Calculated properties

[r2SCAN+rVV10] bare Ag(111) following fluorine adsorption, 4.6 × 10¹⁴ cm⁻² F added, removal of one surface atom as Ag(g), 0.86 nm² surface cell (remark: not checked against measurements; an upper bound): energy of removal at the most favourable site found, using surface ligands where any are needed = 3.67 eV